Simulation summary

m-HfO2(-111) with surface hydroxyls present as bridging OH (2.3 nm⁻²) and terminal OH (2.3 nm⁻²), reaction MoCl5 → MoCl4* + Cl*, 10 Pa gas pressure, 1.31 nm² cell by transition-state theory on rev-vdW-DF2//r²SCAN+rVV10 (remark: this method missed its lab check on sticking probabilities; a higher saddle may lie on the way; an unconfirmed saddle; from a constrained structure, not a true saddle; includes a rearrangement of the surface; other bonds change too; the saddle covers only part of the step; the saddle may be that of another motion) => Arrhenius activation energy of the surface reaction starting from the adsorbed state at 250 °C 0.31 eV, log10[k(250 °C)/s⁻¹] for the adsorbed precursor state reacting 9.7, log10 of the site-normalised forward rate (s⁻¹) at 250 °C, reverse step neglected 4.1
amorphous Al2O3 with 7.2 F per nm², reaction Hf(NEtMe)4 → Hf(NEtMe)3* + NEtMe* (Hf(NEtMe)4 = tetrakis(ethylmethylamido)hafnium), 2.22 nm² cell by r²SCAN+rVV10 (remark: one patch of a glass that a learned potential made; the slab has a lower form) => d_TS(Hf–O) of the bond formed in the reaction 2.15 Å, d_TS(N–Al) of the bond formed in the reaction 1.83 Å, Hf–N separation at the saddle point for the bond that breaks 2.76 Å, lower bound for the imaginary normal-mode frequency of the first-order saddle point 42 cm⁻¹, ZPE correction to the transition-state energy, relative to the separated reactants 0.22 eV
bare tungsten(110), reaction SiH3(NiPr2) → SiH2(NiPr2)* + H* (SiH3(NiPr2) = (diisopropylamino)silane) at a full inhibitor layer of aniline (bound by aniline → C6H6N* + ½ H2; 2.7 per nm²), 1.48 nm² supercell by rev-vdW-DF2//r²SCAN+rVV10 (remark: not checked against measurements) => reaction energy from the separated reactants to the adsorbed products -1.45 eV
bare copper(111), reaction [C3H7O]* + HfCp(NMe2)3 → NMe2* + [C3H7O]Hf(C5H5)(NMe2)2 (HfCp(NMe2)3 = (cyclopentadienyl)tris(dimethylamido)hafnium) at a full inhibitor layer of isopropanol (bound by iPrOH → C3H7O* + ½ H2; 3.4 per nm²), less one molecule per cell,, 1.48 nm² supercell by rev-vdW-DF2//r²SCAN+rVV10 (remark: not checked against measurements; a lower path may exist) => TS energy relative to separated reactants 0.83 eV, E_TS − E_IS, with the adsorbed state as initial state (IS) 1.75 eV
clean TiN(100), reaction [C6H5O3P]H* + MoCl5 → [C6H5O3P]MoCl4* + HCl at a full inhibitor layer of phenylphosphonic acid (bound by PhPO3H2 → PC6H6O3* + ½ H2; 4.5 per nm²), less one molecule per cell,, 10 Pa gas pressure, 1.78 nm² cell by transition-state theory on r²SCAN+rVV10 (remark: not checked against measurements; an unconfirmed saddle; each molecule is taken to wait as the bound ion; the adsorbed precursor is ionized, so this holds only at about one per cell; with estimated vibrations) => log10 of the frequency factor for reaction of the adsorbed molecule in s⁻¹ at 400 °C 10.8, log10[k(400 °C)/s⁻¹] for the adsorbed precursor state reacting -5.2
bare Co(0001), bis(acetylacetonato)dicarbonylruthenium adsorbed, 1.47 nm² cell by RPBE//r²SCAN+rVV10 (remark: not checked against measurements; crowded by its periodic images; the adsorbed molecule has a nearly broken bond) => energy of molecular adsorption, with negative values meaning bound 2.53 eV
bare ruthenium(0001), reaction [C7H5O2]* + Ru(EtCp)2 → EtCp* + [C7H5O2]Ru(EtCp)* (Ru(EtCp)2 = bis(ethylcyclopentadienyl)ruthenium) at a full inhibitor layer of benzoic acid (bound by PhCOOH → C7H5O2* + ½ H2; 1.9 per nm²), 10 Pa gas pressure, 1.57 nm² cell by transition-state theory on r²SCAN+rVV10 (remark: not checked against measurements; from a constrained structure, not a true saddle; its electronic state is in doubt; the final products' energy is unknown; with estimated vibrations) => lg(r_net / s⁻¹) per site, competing pathways excluded, T = 150 °C -42.4, lg(r_net / s⁻¹) per site, competing pathways excluded, T = 250 °C -34.6, lg(r_net / s⁻¹) per site, competing pathways excluded, T = 350 °C -29.3
Cl/Si0.5Ge0.5(100)-(2×1) (two Cl per dimer, one on each atom), reaction Si3H8 → SiH(SiH3)2* + H*, 1.22 nm² supercell by optB88-vdW//r²SCAN+rVV10 (remark: not checked against measurements; one random arrangement of the alloy) => reaction energy from the separated reactants to the adsorbed products 0.05 eV